DFT results

Formula; Space group; System; Method; Result; experimental value
BN; P-6m2; +1.5% [0001] uniaxial strain; vdW-DF-cx; "strain-induced change in total energy 0.298 meV/atom; tension-positive uniaxial stress 0.701 GPa"; -
B8 MgTe; -; (0001)-plane biaxial strain: +1.5%; r²SCAN; "lattice parameter a 4.271 Å; lattice constant c 6.812 Å; D_calc 4.687 g/cm^3; mean nearest-neighbour distance 2.997 Å; shortest Mg–X distance (X in the first shell) 2.997 Å; longest Mg bond length in the first coordination shell 2.997 Å"; unstrained MgTe (wurtzite, P63mc): density 3.86 g/cm³ (calculated (X-ray) density)
AgEuSn3; I4mm; -; HISS; lowest q = 0 optical phonon frequency ν_opt (minus sign if imaginary) 39.93 1/cm; -
BIn4N4Sb; R3m; at a pressure of 3 GPa; HSE; theoretical E_gap 0.0 eV; -